Computed values

La3PdSn3Ge2 in P-62m, (10-10) surface, 13.2 Å film by GGA-PBEsol -> computed energy band gap 0.0 eV
Ru2Ir2CuAl3 in R-3m, (11-20) surface, 10.5 Å film by GGA-PBEsol -> computed energy band gap 0.0 eV
Ta3Nb4Co6 in R-3m, (10-11) surface, 12.6 Å film by HSE06 hybrid DFT -> computed energy band gap 0.0 eV
VTiW₂O₈ in Imm2, (010) slab, 10.1 Å thick film by GGA-PBEsol (remark: doubtful) -> computed energy band gap 0.0 eV
ordered Ta₀.₇₅Nb₀.₂₅Pt₃ in Fmm2 by r2SCAN meta-GGA -> computed energy band gap 0.0 eV
La₄SbSe₂S in Imma, (110) slab, 15.2 Å thick film by HISS -> computed energy band gap 0.0 eV
CoTi₃Zr₃SeS in P-6 by HSE06 hybrid DFT -> computed energy band gap 0.0 eV
CrHf₂N₃ in I4/mmm by HSE06 hybrid DFT -> computed energy band gap 0.0 eV
BiInAg in Immm, (100) slab, 4.2 Å thick film by r2SCAN meta-GGA -> computed energy band gap 0.0 eV
GeSbSe₃ in R-3 by rev-vdW-DF2 -> computed energy band gap 0.0 eV
ordered Ta₀.₅Nb₀.₅P in Pc, (010) slab, 9.4 Å thick film by HSE06 hybrid DFT -> computed energy band gap 0.2 eV
ordered Ba₀.₅Sr₀.₅Au₂ in P6/mmm, (11-20) slab, 4.8 Å thick film by HSE06 hybrid DFT -> computed energy band gap 0.0 eV
SrCaAuAsO6 in Cm by DFT-LDA -> computed energy band gap 1.7 eV
Cu4As in I4/m, (110) surface, 12.3 Å film by GGA-PBEsol -> computed energy band gap 0.0 eV
Ca5ZnIn4 in P4/mmm by HSE06 hybrid DFT -> computed energy band gap 0.0 eV
Ir₂RuW₃ in P4/mmm by HSE06 hybrid DFT -> computed energy band gap 0.0 eV
CuBiSrS₂Se in Cmcm by AM05 -> computed energy band gap 1.2 eV
Ti₄CO₅ in C2/m, (100) slab, 18.3 Å thick film by HISS -> computed energy band gap 0.0 eV
ScSe2 in P-1, sheet, 1 layer by HISS+SOC -> computed energy band gap 3.0 eV
Bi₂S₂Te in R3m, freestanding sheet, 1-layer-thick film by sX-LDA -> computed energy band gap 1.3 eV
TiNb2Ni3Cu3Al3 in Imm2 by r2SCAN+rVV10 -> computed energy band gap 0.0 eV
Ba2InO3Br in P4/nmm, (100) surface, 10.6 Å film by HSE06 hybrid DFT -> computed energy band gap 2.7 eV
NaLiBe2As2 in P-3m1, (11-20) surface, 3.8 Å film by sX-LDA -> computed energy band gap 1.9 eV
AuCo₂Hf₂ in P4/mbm, (100) slab, 3.5 Å thick film by DFT-LDA -> computed energy band gap 0.0 eV